First-principles data

| Crystal | Space group | Method | Density [g/cm³] | Energy above competing phases [meV/atom] | Cohesive energy [eV/atom] |
|---|---|---|---|---|---|
| MnMg₃Te₄ | P-4m2 | r2SCAN+rVV10 | 4.04 | 10 | 3.27 |